Computed values

PtCuAsS2 in Cmc2_1, #36, CB electrons by r2SCAN+SOC (remark: The undoped crystal's own electrons and holes change the coefficient by 10 μV/K or more up to 10²⁰ per cm³ at 300 K, up to 10²⁰ at 600 K and up to 10²¹ at 900 K, and the second set's often at heavier doping and lower temperature too. Those values hang on the overlap, and on giving electrons and holes the same relaxation time. r2SCAN can close a real gap. HSE06 gives these bands a gap of 0.43 eV) → Seebeck coefficient at 300 K and a carrier concentration of 1e+18 cm⁻³ -30 uV/K, Seebeck coefficient at 300 K and a carrier concentration of 1e+19 cm⁻³ -36 uV/K, Seebeck coefficient at 300 K and a carrier concentration of 1e+20 cm⁻³ -71 uV/K, Seebeck coefficient at 300 K and a carrier concentration of 1e+21 cm⁻³ -59 uV/K
AlInS2 in C2/c, #15, hole-type charge carriers by r2SCAN+SOC (remark: The undoped crystal's own electrons and holes change the coefficient by 10 μV/K or more up to 10¹⁸ per cm³ at 600 K and up to 10¹⁹ at 900 K, and the second set's often at heavier doping and lower temperature too. Those values hang on the gap, and on giving electrons and holes the same relaxation time. r2SCAN usually makes a gap too narrow. HSE06 gives these bands a gap of 0.92 eV) → Seebeck coefficient at 300 K and a carrier concentration of 1e+18 cm⁻³ 588 uV/K, Seebeck coefficient at 300 K and a carrier concentration of 1e+19 cm⁻³ 391 uV/K, Seebeck coefficient at 300 K and a carrier concentration of 1e+20 cm⁻³ 199 uV/K, Seebeck coefficient at 300 K and a carrier concentration of 1e+21 cm⁻³ 54 uV/K
langasite-type HfGa5La3O14, CB electrons by HSE06+SOC → Seebeck coefficient at 300 K and a carrier concentration of 1e+18 cm⁻³ -379 uV/K, Seebeck coefficient at 300 K and a carrier concentration of 1e+19 cm⁻³ -191 uV/K, Seebeck coefficient at 300 K and a carrier concentration of 1e+20 cm⁻³ -58 uV/K
CuGeON in Pmc2_1, #26, CB electrons by HSE06+SOC → Seebeck coefficient at 300 K and a carrier concentration of 1e+18 cm⁻³ -407 uV/K, Seebeck coefficient at 300 K and a carrier concentration of 1e+19 cm⁻³ -216 uV/K, Seebeck coefficient at 300 K and a carrier concentration of 1e+20 cm⁻³ -70 uV/K, Seebeck coefficient at 300 K and a carrier concentration of 1e+21 cm⁻³ -38 uV/K
Ca2MgSbN in P4/mmm, holes by r2SCAN+SOC (remark: The undoped crystal's own electrons and holes change the coefficient by 10 μV/K or more up to 10¹⁹ per cm³ at 300 K, up to 10¹⁹ at 600 K and up to 10²⁰ at 900 K, and the second set's often at heavier doping and lower temperature too. Those values hang on the gap, and on giving electrons and holes the same relaxation time. r2SCAN usually makes a gap too narrow. HSE06 gives these bands a gap of 0.05 eV) → Seebeck coefficient at 300 K and a carrier concentration of 1e+18 cm⁻³ 76 uV/K, Seebeck coefficient at 300 K and a carrier concentration of 1e+19 cm⁻³ 154 uV/K, Seebeck coefficient at 300 K and a carrier concentration of 1e+20 cm⁻³ 44 uV/K
thiogallate-type cadmium aluminum selenide, CB electrons by HSE06+SOC → Seebeck coefficient at 300 K and a carrier concentration of 1e+18 cm⁻³ -298 uV/K, Seebeck coefficient at 300 K and a carrier concentration of 1e+19 cm⁻³ -124 uV/K, Seebeck coefficient at 300 K and a carrier concentration of 1e+20 cm⁻³ -33 uV/K
magnesium molybdate in C2/c, #15, hole-type charge carriers by HSE06+SOC → Seebeck coefficient at 300 K and a carrier concentration of 1e+18 cm⁻³ 613 uV/K, Seebeck coefficient at 300 K and a carrier concentration of 1e+19 cm⁻³ 415 uV/K, Seebeck coefficient at 300 K and a carrier concentration of 1e+20 cm⁻³ 217 uV/K, Seebeck coefficient at 300 K and a carrier concentration of 1e+21 cm⁻³ 51 uV/K
KSr4B3O9 in Ama2, #40, CB electrons by r2SCAN+SOC → Seebeck coefficient at 300 K and a carrier concentration of 1e+18 cm⁻³ -407 uV/K, Seebeck coefficient at 300 K and a carrier concentration of 1e+19 cm⁻³ -216 uV/K, Seebeck coefficient at 300 K and a carrier concentration of 1e+20 cm⁻³ -69 uV/K
barite (barium sulfate), CB electrons by HSE06+SOC → Seebeck coefficient at 300 K and a carrier concentration of 1e+18 cm⁻³ -400 uV/K, Seebeck coefficient at 300 K and a carrier concentration of 1e+19 cm⁻³ -210 uV/K, Seebeck coefficient at 300 K and a carrier concentration of 1e+20 cm⁻³ -67 uV/K, Seebeck coefficient at 300 K and a carrier concentration of 1e+21 cm⁻³ -42 uV/K
Sr2AgSbO6 in P21/c, electrons by HSE06+SOC → Seebeck coefficient at 300 K and a carrier concentration of 1e+18 cm⁻³ -763 uV/K, Seebeck coefficient at 300 K and a carrier concentration of 1e+19 cm⁻³ -564 uV/K, Seebeck coefficient at 300 K and a carrier concentration of 1e+20 cm⁻³ -366 uV/K, Seebeck coefficient at 300 K and a carrier concentration of 1e+21 cm⁻³ -164 uV/K
PbCuPr in P6_3/mmc, #194, CB electrons by DFT-HSE06 → Seebeck coefficient at 300 K and a carrier concentration of 1e+18 cm⁻³ -5 uV/K, Seebeck coefficient at 300 K and a carrier concentration of 1e+19 cm⁻³ -5 uV/K, Seebeck coefficient at 300 K and a carrier concentration of 1e+20 cm⁻³ -5 uV/K, Seebeck coefficient at 300 K and a carrier concentration of 1e+21 cm⁻³ -10 uV/K
SnZnCu2Se2S2 in Fmm2, #42, CB electrons by HSE06+SOC → Seebeck coefficient at 300 K and a carrier concentration of 1e+18 cm⁻³ -240 uV/K, Seebeck coefficient at 300 K and a carrier concentration of 1e+19 cm⁻³ -88 uV/K, Seebeck coefficient at 300 K and a carrier concentration of 1e+20 cm⁻³ -44 uV/K
ErTlSe2 in R-3m, #166, CB electrons by DFT-HSE06 → Seebeck coefficient at 300 K and a carrier concentration of 1e+18 cm⁻³ -596 uV/K, Seebeck coefficient at 300 K and a carrier concentration of 1e+19 cm⁻³ -398 uV/K, Seebeck coefficient at 300 K and a carrier concentration of 1e+20 cm⁻³ -204 uV/K, Seebeck coefficient at 300 K and a carrier concentration of 1e+21 cm⁻³ -65 uV/K
CaSbAsO6 in P-31c, electrons by r2SCAN+SOC → Seebeck coefficient at 300 K and a carrier concentration of 1e+18 cm⁻³ -389 uV/K, Seebeck coefficient at 300 K and a carrier concentration of 1e+19 cm⁻³ -200 uV/K, Seebeck coefficient at 300 K and a carrier concentration of 1e+20 cm⁻³ -62 uV/K
Zr8Y2O19 in P-4m2, #115, hole-type charge carriers by HSE06+SOC (remark: The holes are so heavy that they may hop rather than move in bands, which the calculation assumes) → Seebeck coefficient at 300 K and a carrier concentration of 1e+18 cm⁻³ 693 uV/K, Seebeck coefficient at 300 K and a carrier concentration of 1e+19 cm⁻³ 494 uV/K, Seebeck coefficient at 300 K and a carrier concentration of 1e+20 cm⁻³ 295 uV/K, Seebeck coefficient at 300 K and a carrier concentration of 1e+21 cm⁻³ 89 uV/K
tellurium dioxide in Ima2, #46, CB electrons by r2SCAN+SOC → Seebeck coefficient at 300 K and a carrier concentration of 1e+18 cm⁻³ -582 uV/K, Seebeck coefficient at 300 K and a carrier concentration of 1e+19 cm⁻³ -384 uV/K, Seebeck coefficient at 300 K and a carrier concentration of 1e+20 cm⁻³ -188 uV/K, Seebeck coefficient at 300 K and a carrier concentration of 1e+21 cm⁻³ -59 uV/K
GaAl3N4 in Pm, electrons by HSE06+SOC → Seebeck coefficient at 300 K and a carrier concentration of 1e+18 cm⁻³ -334 uV/K, Seebeck coefficient at 300 K and a carrier concentration of 1e+19 cm⁻³ -152 uV/K, Seebeck coefficient at 300 K and a carrier concentration of 1e+20 cm⁻³ -41 uV/K
Rb2(N3)I in P4/mbm, holes by r2SCAN+SOC → Seebeck coefficient at 300 K and a carrier concentration of 1e+18 cm⁻³ 669 uV/K, Seebeck coefficient at 300 K and a carrier concentration of 1e+19 cm⁻³ 472 uV/K, Seebeck coefficient at 300 K and a carrier concentration of 1e+20 cm⁻³ 285 uV/K, Seebeck coefficient at 300 K and a carrier concentration of 1e+21 cm⁻³ 141 uV/K
AlGaCu2Se4 in I-4, #82, CB electrons by HSE06+SOC → Seebeck coefficient at 300 K and a carrier concentration of 1e+18 cm⁻³ -250 uV/K, Seebeck coefficient at 300 K and a carrier concentration of 1e+19 cm⁻³ -91 uV/K, Seebeck coefficient at 300 K and a carrier concentration of 1e+20 cm⁻³ -25 uV/K
γ-P3N5 in Imm2, electrons by HSE06+SOC → Seebeck coefficient at 300 K and a carrier concentration of 1e+18 cm⁻³ -597 uV/K, Seebeck coefficient at 300 K and a carrier concentration of 1e+19 cm⁻³ -399 uV/K, Seebeck coefficient at 300 K and a carrier concentration of 1e+20 cm⁻³ -206 uV/K, Seebeck coefficient at 300 K and a carrier concentration of 1e+21 cm⁻³ -51 uV/K
Rb2S3 in Cmc21, holes by r2SCAN+SOC → Seebeck coefficient at 300 K and a carrier concentration of 1e+18 cm⁻³ 697 uV/K, Seebeck coefficient at 300 K and a carrier concentration of 1e+19 cm⁻³ 498 uV/K, Seebeck coefficient at 300 K and a carrier concentration of 1e+20 cm⁻³ 301 uV/K, Seebeck coefficient at 300 K and a carrier concentration of 1e+21 cm⁻³ 110 uV/K
Ta2NdCsO7 in P4/mmm, #123, CB electrons by r2SCAN+SOC → Seebeck coefficient at 300 K and a carrier concentration of 1e+18 cm⁻³ -471 uV/K, Seebeck coefficient at 300 K and a carrier concentration of 1e+19 cm⁻³ -272 uV/K, Seebeck coefficient at 300 K and a carrier concentration of 1e+20 cm⁻³ -86 uV/K, Seebeck coefficient at 300 K and a carrier concentration of 1e+21 cm⁻³ -20 uV/K
ZrHf2N4 in Cmcm, #63, CB electrons by r2SCAN+SOC (remark: The undoped crystal's own electrons and holes change the coefficient by 10 μV/K or more up to 10¹⁸ per cm³ at 300 K, up to 10¹⁹ at 600 K and up to 10²⁰ at 900 K, and the second set's often at heavier doping and lower temperature too. Those values hang on the gap, and on giving electrons and holes the same relaxation time. r2SCAN usually makes a gap too narrow. HSE06 gives these bands a gap of 0.72 eV) → Seebeck coefficient at 300 K and a carrier concentration of 1e+18 cm⁻³ -411 uV/K, Seebeck coefficient at 300 K and a carrier concentration of 1e+19 cm⁻³ -242 uV/K, Seebeck coefficient at 300 K and a carrier concentration of 1e+20 cm⁻³ -90 uV/K, Seebeck coefficient at 300 K and a carrier concentration of 1e+21 cm⁻³ -22 uV/K
AlGeO3 in P-31m, #162, CB electrons by r2SCAN+SOC → Seebeck coefficient at 300 K and a carrier concentration of 1e+18 cm⁻³ -387 uV/K, Seebeck coefficient at 300 K and a carrier concentration of 1e+19 cm⁻³ -198 uV/K, Seebeck coefficient at 300 K and a carrier concentration of 1e+20 cm⁻³ -62 uV/K